[DFT-r2SCAN] Rh2HfGe (space group Cmcm): intensity reflection coefficient at 450 nm = 46 %, intensity reflection coefficient at 550 nm = 43 %, intensity reflection coefficient at 633 nm = 46 %, intensity reflection coefficient at 650 nm = 47 %
[DFT-r2SCAN] FeCo7Ni2 (space group P-1): local magnetic moment on Fe = 2.95 μB, local magnetic moment on Ni = 0.74 μB
[DFT-r2SCAN] Ru3Rh2Pt (space group C2/m): Ru 4d partial density of states at the Fermi level per eV per Ru atom = 1.01, Rh 4d partial density of states at the Fermi level per eV per Rh atom = 1.12, Pt 5d partial density of states at the Fermi level per eV per Pt atom = 0.68
[DFT-r2SCAN] LiNb7O12 (space group P2_1/c): calculated direct gap Eg^dir = 0.25 eV
[DFT-r2SCAN] Na4CdH6 (space group Cc): per-atom electron population of the occupied Cd(4d) states = 9.9, VBM-referenced center of mass of the occupied Cd 4d partial DOS = -7.08 eV, per-atom electron population of the occupied H(1s) states = 1.6, VBM-referenced center of mass of the occupied H 1s partial DOS = -1.09 eV
[DFT-r2SCAN] Sr4RhTaO8 (space group Cmmm): bulk modulus K = 142 GPa
[r²SCAN+SOC] Fr2MnF5 (space group P4/mmm): magneto-crystalline anisotropy energy density K_MCA = 0.57 MJ/m³, magnetocrystalline anisotropy energy = 0.65 meV per magnetic atom
[DFT-r2SCAN] La8Co3Zn2 (space group P2/m): NN La–Co separation = 2.29 angstrom, NN La–Zn separation = 3.08 angstrom
[DFT-r2SCAN] HfAu (space group P4/nmm): imaginary part of the interband dielectric function at 3 eV = 22, imaginary part of the interband dielectric function at 5 eV = 7.8
[r²SCAN+rVV10] C24H28N2O6 (space group P-1): elastic modulus c11 = 15.9 GPa, elastic modulus c12 = 6.8 GPa, elastic modulus c13 = 8.6 GPa, elastic modulus c22 = 37.7 GPa, elastic modulus c23 = 11.4 GPa, elastic modulus c33 = 23.5 GPa
[r²SCAN+rVV10] C5H10CuO6 (space group P2_1): elastic modulus c46 = 0.0 GPa
[DFT-r2SCAN] Mg2RuIr5B2 (space group P4/mbm): atomic volume = 13.2 Å3/atom
[DFT-HSE06] KZr2(AsO4)3 (space group R-3c): calculated electronic band gap = 6.28 eV
[DFT-r2SCAN] LaPdCuGe2 (space group P4/nmm): resistivity × MFP, worst axis = 22.7 ×10⁻¹⁶ Ω m²
[r²SCAN+rVV10] K2SrUSe4 (space group P2/m): avg. Bader vol. (K) = 21.9 Å³, avg. Bader vol. (Sr) = 19.2 Å³, avg. Bader vol. (U) = 21.5 Å³, avg. Bader vol. (Se) = 40.6 Å³
[DFT-r2SCAN] Am4Pd3Au (space group Pmm2): atomic volume = 24.6 Å3/atom